ZnMg3S4 [Pm-3m, no. 221], Ag-for-Zn substitution (AgZn), sublattice concentration 1/4 | PBEsol | substitution energy: 1.26 eV
Hf8C5 [R-3m, no. 166], Ti-for-Hf substitution (TiHf) (3-fold site), sublattice concentration 1/16 | PBE | substitution energy: 0.11 eV
full-Heusler Co2ZrGa [Fm-3m], Al substituting for Ga, 1 in 8 | r2SCAN | substitution energy: -0.36 eV
Al3In2Sb5 [Cm, no. 8], Pb-for-Al substitution (PbAl) (site 1 of 3), sublattice concentration 1/9 | PBE (remark: doubtful) | substitution energy: 0.84 eV
Ti2Pt2GeSi [P-4m2], P substituting for Ge, 1 in 4 | MACE-MPA-0 (machine-learned potential) | substitution energy: 0.45 eV
demicheleite-(Cl) (BiSCl) [Pnma, no. 62], Sb-for-S substitution (SbS), sublattice concentration 1/8 | PBE+D3 (remark: doubtful: it includes the strain energy of another functional's geometry) | substitution energy: 1.99 eV
TiHfN2 [P4/mmm, no. 123], Cl-for-N substitution (ClN) (next to 4 Hf and 2 Ti), doped at 1 in 16, biaxially strained by +2% in the (001) plane | PBE (remark: doubtful: it includes the strain energy of another functional's geometry) | substitution energy: 5.09 eV
Zr2Hf3S9Se [Cm, no. 8], P-for-S substitution (PS) (site 4 of 9), sublattice concentration 1/18 | rVV10 | substitution energy: 2.55 eV